DFT results

| compound | symmetry | system | measured | theory | remark | result |
|---|---|---|---|---|---|---|
| monoclinic MgGeTe3 | Pm | -2.4% biaxial strain in the (001) plane | - | PBE0 | doubtful: the step to a band edge, which was taken from another method's bands, may not hold here | calculated lowest direct bandgap 1.477 eV |
| rock-salt CsCl | Fm-3m | +0.5% uniaxial strain along [111] | unstrained CsCl (halite type, Fm-3m): density = 3.23 g/cm³ (high-temperature phase); unstrained CsCl (β (B1), Fm-3m): a = 7.1 Å (above 730 K) | PBEsol | - | a-axis length 6.903 Å; ρ_calc 3.400 g/cc; average nearest-neighbor distance 3.452 Å; minimum first-shell coordination distance d_min of Cs 3.452 Å; first-shell Cs bond distance (max.) 3.452 Å; mean lateral strain ε_lat -0.192 % |
| 2H-SiGe | - | - | - | GFN1-xTB (tight binding) | - | B_0 76 GPa |
| orthorhombic Ni4HfZrSi4 | Cmmm | - | - | PBE | - | DOS within ~0.2 eV of E_F 0.531 states/eV per atom |
| Ge2PBr | - | ultrathin sheet, -1.2% uniaxial strain along a shortest lattice vector | - | SCAN | - | CBM depth below vacuum 4.37 eV |
| cubic aluminium nitride (AlN) | F-43m | - | electronic permittivity = 4.2 (zinc blende); AlN (P63mc): refractive index = 2.15 (at 413.3 nm) | LDA | - | average high-frequency dielectric constant 4.570; zero-frequency electronic refractive index (directional average) 2.138; birefringence n_∥ − n_⊥ relative to the optic axis 0.000 |
| 1T''-niobium(IV) telluride | - | at 6 GPa | - | optB88-vdW | - | density of states at the Fermi energy 0.388 states/eV per atom |
| CoPt2Cu2 | R3m | - | - | WC | doubtful: it includes the strain energy of another functional's geometry | formation energy from the elements -0.02 eV atom⁻¹ |
| orthorhombic Ga3AlSb4 | Pmm2 | +0.75% uniaxial strain along [010] | - | mBJ | - | hole effective mass (harmonic mean over directions) 0.160 m₀ |
| monoclinic ZrTa2W2Cr | C2/m | - | - | PBE | - | formation energy from the elements 0.14 eV atom⁻¹ |
| Pb2HfSnO6 | P4mm | +1% biaxial strain in the (001) plane | - | PBEsol | - | energy relative to the unstrained structure 2.118 meV/atom; average in-plane stress (σ_xx + σ_yy)/2 (tensile > 0) 2.689 GPa |
| L12 TaCo3 | - | - | - | optB88-vdW | - | DOS within ~0.2 eV of E_F 1.021 states/eV per atom; ⟨v_F⟩ 2.519 10⁵ m/s |
| hexagonal IrRhCu6 | P-6m2 | at 12 GPa | - | r2SCAN | - | DOS within ~0.2 eV of E_F 0.787 states/eV per atom |
| bcc elemental antimony | - | - | Sb (amorphous): band gap = 0.1 eV | SCAN | - | calculated band gap 0.00 eV |
| hexagonal TiMoSe4 | P-6m2 | - | - | rev-vdW-DF2 | doubtful | DOS within ~0.2 eV of E_F 0.223 states/eV per atom |
| YAP (yttrium monoaluminate) | - | - | - | HSE06@PBE | - | calculated band gap 7.55 eV |